compound  symmetry  system  functional  result
Au4Cu5Zn  C2/m  (110) surface, 11.2 Å film  r2SCAN  mean nearest-neighbour (NN) spacing 2.598 Å; z_max − z_min of the slab's atomic positions 10.29 Å; shortest interatomic distance 2.518 Å
ScNiSn(101̄0) surface  P6̄2m  18.5 Å thick layer  r2SCAN  mean nearest-neighbour (NN) spacing 2.656 Å; z_max − z_min of the slab's atomic positions 17.00 Å; shortest interatomic distance 2.565 Å
VFeGa  -  (110) film, thickness ≈ 10 Å, Zn substituted for the outermost Ga  PBEsol  mean nearest-neighbour (NN) spacing 2.334 Å; thickness d from the bottommost to the topmost atom 8.566 Å; shortest interatomic distance between a substituted site and the remainder of the film 2.572 Å
CoPdNi(100) surface  C2/m  5.3 Å thick layer  r2SCAN  mean nearest-neighbour (NN) spacing 2.475 Å; z_max − z_min of the slab's atomic positions 3.538 Å; shortest interatomic distance 2.416 Å
Sc3CuAl2  -  (101) film, about 12 Å thick ({310} on the underlying cubic axes), with In for the outermost Al  PBEsol  mean nearest-neighbour (NN) spacing 2.785 Å; thickness d from the bottommost to the topmost atom 11.37 Å; shortest interatomic distance between a substituted site and the remainder of the film 2.960 Å
Mg₂YCu₂Ge₂(112̄0) surface  R3̄m  4.2 Å thick layer  r2SCAN  mean nearest-neighbour (NN) spacing 2.575 Å; z_max − z_min of the slab's atomic positions 2.815 Å; shortest interatomic distance 2.471 Å
Pd₅Au(010) surface  C2/m  12.4 Å thick layer  r2SCAN  mean nearest-neighbour (NN) spacing 2.730 Å; z_max − z_min of the slab's atomic positions 10.98 Å; shortest interatomic distance 2.704 Å
LaPd₄Ge₂(001) surface  P4₂/mnm  5.9 Å thick layer  r2SCAN  mean nearest-neighbour (NN) spacing 2.571 Å; z_max − z_min of the slab's atomic positions 4.204 Å; shortest interatomic distance 2.470 Å
Sc4Ru3Ga  R-3m  (10-10) surface, 5.2 Å film  r2SCAN  mean nearest-neighbour (NN) spacing 2.526 Å; z_max − z_min of the slab's atomic positions 4.534 Å; shortest interatomic distance 2.371 Å
Zr₃MoAl₂N₂(112̄0) surface  P3m1  6.4 Å thick layer  r2SCAN  mean nearest-neighbour (NN) spacing 2.242 Å; z_max − z_min of the slab's atomic positions 4.930 Å; shortest interatomic distance 1.984 Å
Ag₂Cu₃(100) surface  P4/mmm  9.7 Å thick layer  r2SCAN  mean nearest-neighbour (NN) spacing 2.538 Å; z_max − z_min of the slab's atomic positions 8.394 Å; shortest interatomic distance 2.397 Å
SrCuGaSi₂(100) surface  I4̄m2  4.3 Å thick layer  r2SCAN  mean nearest-neighbour (NN) spacing 2.566 Å; z_max − z_min of the slab's atomic positions 2.661 Å; shortest interatomic distance 2.366 Å